Calculations on C on Si sites of the (113) twin boundary in the C54 polymorph of TiSi2 (1.4 solute atoms per nm², with a the shortest axis and c the longest) with r2SCAN (remark: not checked against measurements) yield a most-stable-site segregation energy, bulk TiSi2 same-site reference, negative when bound of -1.82 eV.